Calculated properties

1. K2MnNb6Cl18 in R-3: r²SCAN+U C15 -1.7 GPa
2. YHfF7 in P21: r2SCAN C44 28.3 GPa, C55 24.7 GPa, C66 79.1 GPa, C15 6.1 GPa, C25 13.1 GPa, C35 -6.8 GPa
3. MgNi4Sn in F-43m: r2SCAN C11 208 GPa, C12 126 GPa, C44 57.1 GPa
4. β-calcium digermanide: r2SCAN C11 116 GPa, C12 34.6 GPa, C13 31.0 GPa, C33 90.8 GPa, C44 43.3 GPa, C14 10.3 GPa
5. C16H14FeN6S4 in P-1: r²SCAN+rVV10 C24 -6.6 GPa, C25 5.9 GPa, C26 -2.2 GPa, C34 -3.1 GPa, C35 -0.1 GPa, C36 -5.2 GPa
6. MgCuAl2 in Cmcm: r2SCAN C44 51.6 GPa, C55 78.8 GPa, C66 41.9 GPa
7. Mg4RhCu3 in P4/mmm: r2SCAN C11 163 GPa, C12 19.8 GPa, C13 79.5 GPa, C33 105 GPa, C44 68.7 GPa, C66 9.3 GPa
8. LaAu2O4 in C2/c: r2SCAN C44 34.8 GPa, C55 40.2 GPa, C66 46.5 GPa, C15 -22.9 GPa, C25 5.1 GPa, C35 11.7 GPa
9. YMg2Pt4Al in R-3m: r2SCAN C11 213 GPa, C12 109 GPa, C13 97.0 GPa, C33 124 GPa, C44 28.8 GPa, C14 -19.7 GPa
10. HfTe4Cl6 in P-1: r²SCAN+rVV10 C24 9.8 GPa, C25 -3.7 GPa, C26 -4.0 GPa, C34 -0.5 GPa, C35 3.0 GPa, C36 1.2 GPa
11. MgPd2In3 in Cmcm: r2SCAN C11 120 GPa, C12 50.2 GPa, C13 33.6 GPa, C22 126 GPa, C23 52.3 GPa, C33 135 GPa
12. Ta8B11 in Imm2: r2SCAN C44 214 GPa, C55 268 GPa, C66 270 GPa
13. Ba3BiO6 in P2_1/c: r2SCAN C46 2.3 GPa
14. Zr2Cu5Zn5 in Pmmm: r2SCAN C44 66.9 GPa, C55 64.2 GPa, C66 60.4 GPa
15. TiTaWMo in F-43m: r2SCAN C11 305 GPa, C12 174 GPa, C44 48.1 GPa
16. double perovskite Sr2GdRuO6: r2SCAN C46 5.8 GPa
17. Sr2InRhO6 in P2_1/c: r2SCAN C46 1.8 GPa
18. AuRhSe4 in P2/m: r2SCAN C44 41.7 GPa, C55 25.3 GPa, C66 42.1 GPa, C15 2.9 GPa, C25 -17.3 GPa, C35 -9.2 GPa
19. MgRu4Sn6 in I-42m: r2SCAN C11 191 GPa, C12 88.7 GPa, C13 96.7 GPa, C33 153 GPa, C44 66.2 GPa, C66 38.8 GPa
20. Mg2ZnO3 in Cmc21: r2SCAN C44 52.0 GPa, C55 50.4 GPa, C66 46.2 GPa
21. AlTa2O6 in P4_2/mnm: r2SCAN C11 356 GPa, C12 222 GPa, C13 177 GPa, C33 467 GPa, C44 134 GPa, C66 237 GPa
22. La3Y13O24 in C2: r2SCAN C46 -0.6 GPa
23. Ti2Ni2AlSb in I-42d: r2SCAN C11 254 GPa, C12 84.0 GPa, C13 82.0 GPa, C33 248 GPa, C44 82.6 GPa, C66 82.3 GPa
24. silicon dichloride in Pnma: r²SCAN+rVV10 C44 5.9 GPa, C55 2.0 GPa, C66 9.5 GPa